We ran DFT-LDA on wurtzite cadmium(II) selenide (P6_3mc, #186) (-1% [0001] uniaxial strain) and found that its energy relative to the unstrained cell is 0.590 meV/atom and its uniaxial stress, positive in tension is -0.638 GPa.
When the Y-Mg compound YMg3 (Fm-3m, #225) (at 3 gigapascals) is calculated with optB88-vdW, the density of states within about 0.2 eV of the Fermi level is 0.449 states/eV per atom and the mean Fermi velocity is 6.368 10⁵ m/s.
We ran SevenNet-0 (machine-learned potential) on the Fe-Ir-Ni compound Fe2IrNi5 (I4/mmm, #139) (remark: without LO-TO splitting) and found that its highest zone-center phonon is 265 cm-1.
When ordered Mg0.25Hg0.75Te (Pm, #6) is calculated with DFT (PBEsol), the density is 6.871 g/cm³, the mean distance to the nearest neighbour is 2.806 Å, the lattice constant a is 7.525 Å, the lattice constant b is 4.600 Å, the lattice constant c is 7.933 Å and the β of the conventional cell is 90.00 °.
We ran r2SCAN meta-GGA on AlPO4 (I-4) (-2.25% biaxial strain in the (001) plane, other dimensions held) and found that its electron effective mass is 0.55 m_e.
We ran DFT (PBEsol) on platinum nickel silicide (PtNiSi2) (Pmc2_1, #26) (-3.6% [010] uniaxial strain) and found that its volume is 13.2 Å³/atom.
We ran WC on the Mn-Fe-Pt-Ni compound MnFePtNi (Pmmm, #47) (+2.4% strain along [100], no Poisson relaxation) and found that its magnetic moment is 1.79 μB/atom.
We ran DFT-LDA on SnGeSb4S8 (Cm, #8) (constrained to the SnGeSb4Se8 lattice) and found that its calculated band gap is 0.49 eV.
When a sheet of WSeTe (both in-plane lattice constants changed by +4.8%) is calculated with MACE-MPA-0 (machine-learned potential), the lowest optical phonon at the zone centre (negative if imaginary) is 121.9 cm⁻¹.
When Sn2Si4C5Ge (Pm) (-2.4% uniaxial strain along [100]) is calculated with DFT (PBEsol), the density of states within about 0.4 eV of the Fermi level is 0.094 states/eV per atom, the energy relative to the unstrained cell is 4.463 meV/atom and the uniaxial stress, positive in tension is -4.320 GPa.
When lead zirconate titanate 50/50 (Pb2ZrTiO6) (Pmm2, #25) is calculated with SevenNet-0 (machine-learned potential) (remark: without LO-TO splitting), the highest zone-center phonon is 714 cm-1.
We ran DFT (PBE) on gallium aluminum nitride (Ga5AlN6) (P31m, #157) ((0001) plane strained biaxially by -0.75%) and found that its energy relative to the unstrained cell is 1.719 meV/atom and its mean in-plane stress, positive in tension is -3.158 GPa.
We ran DFT (PBEsol) on Ru (Im-3m) and found that its density is 12.23 g/cm³, its mean distance to the nearest neighbour is 2.612 Å, its lattice constant a is 3.017 Å and its mean distance from the Ru site to its 8 nearest neighbours is 2.612 Å. In experiments on Ru (hexagonal, P63/mmc), the density is 12.45 g/cm³.
When lanthanum aluminum manganese oxide (La3Al5MnO14) (P321, #150) is calculated with PBE+U, the magnetic moment is 0.13 μB/atom.
We ran r2SCAN meta-GGA on LaPd2Ge2 (I4/mmm) (-3% uniaxial strain along [001]) and found that its volume is 19.3 Å³/atom.
When ordered Cd0.5Hg0.5S (P3m1, #156) is calculated with B3LYP, the calculated band gap is 1.36 eV.